First-principles data

Compound; Space group; System; Functional; Remark; Result
wet-etch step in which HF2⁻(aq) cleaves the Zn-O bond of Zn(OH)(H2O)2-OZn(OH)(H2O)2 (a cluster standing in for IGZO, ITO or another oxide of In, Ga, Zn or Sn); -; pathway other than the lowest located, new ligand first coordinates at the metal center, 3 additional waters treated explicitly, 1 molar etchant; ωB97M-V/SMD//B3LYP-D4; "this method missed its lab check; the metal has fewer neighbors than in many solids, so may react far more easily than its film; the metal may hold too few waters; ωB97M-V's barriers on metals are below measured ones; forms with a further bridge, which can be much lower, were left out"; ΔG‡ at 25 °C (maximum rise in G from the reactants or any prior minimum) 40.6 kJ/mol
C; #227; substitutional nickel dopant, charge -1, spin 3/2, about Td symmetry, nucleus: C with 4 C at 1.54 to 1.55 Å, 2.95 Å from the atom with the most spin, mean of 12 alike; r2SCAN on HSE06 geometries; -; spin-up minus spin-down electron count in the atom's Voronoi cell 0.011 electrons
gaseous Ni(SiH3)(dmap); -; dmap: 1-dimethylamino-2-propoxide; ωB97X-D3(BJ); -; μ_tot 5.33 D
amorphous InZnO_x (In/Zn = 1/5); -; "In atom (neighbours O at 2.18, 2.18, 2.19, 2.19, 2.21 and 2.27 Å; nearest metal Zn at 3.11 Å; 6.16 Å from the defect) at an O vacancy holding one H (charge 0; as H on metal; the missing O was bonded to 1 In and 3 Zn; nearest metals Zn at 1.9 Å, Zn at 2.2 Å, Zn at 2.2 Å, In at 2.7 Å and Zn at 3.1 Å)"; LAK on r2SCAN geometries; "a learned potential made the glass; it may ionize in a larger cell; this form is never the stable one in HSE06"; "l = 0 component of the spin population in the atom's PAW augmentation sphere 0.002 electrons; p-orbital spin population in the atom's PAW sphere 0.001 electrons; d-orbital spin population in the atom's PAW sphere 0.001 electrons"
Au(111) + 4.6 F/nm² (adsorbed on the bare surface); -; periodic surface cell, 0.87 nm² in area; r2SCAN+rVV10; -; "mean atoms-in-molecules (AIM) charge on added F attached to 3 Au in an fcc hollow -0.64 e; ⟨d(F–Au)⟩ for added F with 3-fold Au coordination in an fcc hollow 2.341 angstrom"
non-crystalline InGaZnO4 with OH, rearranged, then with 5.2 chlorine per nm² replacing OH; -; recoil ejection of GaCl from the surface, kick along the outward normal to the group GaCl as a whole with ligands that it shared with its neighbours, which has 3 Ga-O and 1 Cl-In bonds to the surface and whose Ga lies 3.27 Å below the highest atom, 1.16 nm² cell at 0 K; r2SCAN+rVV10 on r2SCAN geometries; "not checked against measurements; a learned potential made the glass"; energy cost of removing a neutral GaCl group with both fragment and surface held rigid 9.02 eV
4H-SiC(0001) surface with each topmost Si atom terminated by one OH group; -; band of the O-H stretch of hydrogen-bonded OH bonded to Si (7 modes per cell) at the reacting site before the step O-H* + Hf(NMe2)4 → O-Hf(NMe2)3* + HNMe2, computational cell 1.0 nm² in area; rev-vdW-DF2; an idealized termination; harmonic vibrational frequency (intensity-weighted average) 3494 cm-1
clean monoclinic HfO2(-111) surface; -; one impact of a neutral 25 eV N atom, at normal incidence, lateral offsets 0.80 Å from O (1.2 Å down from the top) and 1.59 Å from Hf (1.2 Å down from the top), surface at 0 K; r2SCAN molecular dynamics; "not checked against measurements; one trajectory, not a mean"; "z_top − z_N for the N that stays, relaxed, with z_top the host's highest atom 0.2 angstrom; number of bonds of the slab remaining broken among retained atoms, after relaxation 1; number of new slab bonds among the atoms that stay, after relaxing 0.00"
wurtzite GaN co-doped with Li (4.17% of cation sites) and Nb (4.17% of cation sites); -; fully relaxed, one Ga44Li2Nb2N48 SQS, uniform switching through the layered hexagonal (P6_3/mmc) structure; r2SCAN+rVV10; not checked against measurements; "polarization switching barrier 383.1 meV per formula unit; E_reversed − E_initial (dopants fixed in place) 2.7 meV per formula unit; c-axis spontaneous polarization, half the polarization change on switching 132.2 μC/cm²"
Se-substituted AlP (F-43m, 3.12% Se occupancy on the P site, 7.6×10²⁰ cm⁻³); -; periodic dopants in the neutral charge state, lattice vectors of the r2SCAN-relaxed undoped host, spin-orbit effects omitted; DFT (r2SCAN); not checked against measurements; EF − EC (undoped host with the same number of electrons in jellium) 0.353 eV
H-passivated Si(001)-2×1; -; band of the Si-H stretch of SiH bonded to two Si and Sn (one mode per cell) at the reacting site before the step H* + H* → H2(g) (at neighbouring atoms of two dimers in one row (Si-H and Sn-H)), computational cell 2.4 nm² in area; DFT-PBEsol; -; ν̃_harm 2099 cm-1
individual manganese atom adsorbed on the (111) surface of iridium under an equibiaxial compressive strain of 3%; -; -; RPBE; the same calculation in r2SCAN+rVV10 missed its lab check on metal adatoms; adatom binding energy relative to the free atom (negative = bound) -3.165 eV
ligand-exchange pathway from Al(C2H5)2F + Zn(C2H5)2 to Al(C2H5)3 + Zn(C2H5)F in the gas phase; -; -; ωB97M-V//ωB97X-D3(BJ); not checked against measurements; "ΔrH(298 K) 86.1 kJ/mol; free enthalpy of reaction ΔrG at 100 °C and 1 bar 91.1 kJ/mol; free enthalpy of reaction ΔrG at 200 °C and 1 bar 92.4 kJ/mol; free enthalpy of reaction ΔrG at 300 °C and 1 bar 93.6 kJ/mol; free enthalpy of reaction ΔrG at 400 °C and 1 bar 94.8 kJ/mol"
Σ3 (111)[1-10] symmetric tilt grain boundary of CsCl-structured NiAl with substitutional Zn on Ni sites; -; solute coverage of 3.52 nm⁻²; r2SCAN + Landauer transport; "this method missed its lab check on pure metals' clean boundaries; may not be converged"; "solute-induced increase in specific grain boundary resistance 0.109 fΩ m²; RA 0.808 fΩ m²; average reflection probability R 46.6 %; G/A (Landauer) 0.5768 ×10¹⁵ S/m²"
Ge(100)-(2×1):H,SH in which every dimer carries one SH and one H and every SH sits on the same side of the row; -; etch step (*Ge)2(*GeH)Ge(SH) + HF(g) + HF(g) → (*Ge)(*GeH)GeF(SH) + *GeH + HF(g) (HF breaking the Ge-Ge back bond, with a second HF as the proton's relay), at the site Ge, initially S at 2.26 Å and Ge at 2.45, 2.46, 2.50 Å, surface cell of 1.28 nm²; RPBE//r2SCAN+rVV10; r2SCAN+rVV10 missed its lab check on barriers; "reaction barrier with respect to the adsorbed reactant 1.62 eV; ΔETS (relative to the separated reactants) 1.39 eV; reverse barrier from the adsorbed products 0.63 eV"
Ti vacancy on Si/Ti-terminated C54 TiSi2(100); -; bulk termination without reconstruction, cell axes ordered so that a is shortest and c longest; DFT-PBEsol; "the same calculation in r2SCAN missed its lab check on pure metals' adatoms; a lower path may exist; may depend on the cell's size; may not be converged with the cell's size; this ideal face wouldn't be stable in equilibrium"; "Em (∥ [0-11]) 1.34 eV; ETS − E(lowest metastable state) on the migration path along [0-11] 0.97 eV"
the aqueous cleavage of the Ti-O bond of Ti(OH)3-OTi(OH)3 (a cluster model of TiO2) by HF; -; 2 further explicit waters, etchant at 1 mol/L, a path on which the metal first binds the new group; B3LYP-D4/C-PCM; "this method missed its lab check; the metal has fewer neighbors than in many solids, so may react far more easily than its film; the metal may hold too few waters; ωB97M-V's barriers on metals are below measured ones; forms with a further bridge, which can be much lower, were left out"; Gibbs free energy increase at 25 °C between the two points that define the ωB97M-V barrier 50.4 kJ/mol
monoclinic ZrO2; P21/c; Nb on Zr's site next to Sr on Zr's site, charge 0, spin 1/2, about C1 symmetry, nucleus: Zr with 7 O at 2.03 to 2.25 Å, 3.12 Å from the atom with the most spin; hybrid DFT (HSE06); this charge is never the stable one; "⁹¹Zr quadrupole coupling constant CQ -24.4 MHz; asymmetry of the EFG tensor 0.31; spin-up minus spin-down electron count in the atom's Voronoi cell -0.005 electrons; local s-channel spin population (PAW-sphere projection) -0.001 electrons; d-orbital spin population in the atom's PAW sphere -0.003 electrons"
amorphous In-Ga-Zn-O (In:Ga:Zn = 1:1:2); -; "Zn atom (bonded to 4 O; 3.38 Å from the defect) at an O vacancy (charge 0; the missing O was bonded to 1 In, 1 Ga and 2 Zn; nearest metals Zn at 1.8 Å, In at 1.9 Å, Zn at 1.9 Å, Ga at 2.5 Å and Zn at 3.4 Å)"; DFT (r2SCAN); "not checked against measurements; a learned potential made the glass; with the core hole its sign may differ"; "Zn 1s XPS binding energy shift (initial-state approximation) referenced to the mean of all Zn sites in the defect-free film 0.27 eV; Zn 1s BE shift (initial state only, same atom, defective minus pristine) 0.13 eV"
hydroxylated (0001)-oriented α-Al2O3 slab with 5.1 singly coordinated and 5.1 bridging OH groups per nm²; -; "surface O atom (bonded to 2 H and Al; donating 2 H bonds to O; 0.3 Å below the adsorbate-free surface's top heavy atom) beside intact adsorbed acetylacetone (enol), at a coverage of 0.73/nm²"; PBEsol ΔSCF on r2SCAN+rVV10 geometries; a bond of the surface opens; "O 1s binding energy (referenced to the vacuum level of the adsorbate-free surface, calibrated to one measured line) 539.05 eV; XPS chemical shift of O 1s from the substrate component 2.54 eV"
the reaction CH3OH* → CH3O* + H* on Mo(321) precovered with 3.0 (CH3)3CN per nm²; -; 1.67 nm² cell; r2SCAN+rVV10//rev-vdW-DF2; "the same calculation in rev-vdW-DF2 missed its lab check on clean surfaces' barriers; the layer has a lower arrangement that the search missed; the search may have missed a lower arrangement of the layer"; "Ea from the adsorbed reactant 0.37 eV; activation barrier for the back reaction starting from separately adsorbed products 2.31 eV"
α-cristobalite SiO2(101) with 4.9 single silanols per nm²; -; "reaction O-Si(OEt)3* + O → O-Si(OEt)2(OCHMe)* + OH (hydrogen abstraction by a radical; following O-H* + Si(OEt)4 → O-Si(OEt)3* + EtOH; the grafted Si is bonded to one O of the surface), 1.63 nm² cell"; HSE06-D3(BJ)//r2SCAN+rVV10; "not checked against measurements; no saddle was found"; overall barrier Eb (biggest climb from any state to a downstream state, up to and including desorption) 0.20 eV
cation–anion co-doped tetragonal HfO2 (P42/nmc) with V on 12.5% of cation sites and N on 6.25% of anion sites; -; stress-free, Hf28V4O60N4 SQS supercell, one configuration; r2SCAN+rVV10; the tetragonal cell is distorted, and is tetragonal only on average; "crystal density 9.765 g/cm³; effective infrared-active mode frequency 247 cm-1"
polar orthorhombic (Pca21) ZrO2 with Er on 6.25% of the cation sites and compensating vacancies on 1.56% of the O sites; -; clamped to the polar phase's (001) plane at 0% biaxial strain, in its own lowest orientation, one quasi-random Zr30Er2O63 cell; HSE06 on r2SCAN+rVV10 geometries; "not checked against measurements; 4f levels left out"; "E_HOMO − E_HOMO(polar Pca2_1 film), anion-aligned 0.00 eV; E_CBM − E_CBM(polar Pca21 film), aligned at the anions 0.00 eV"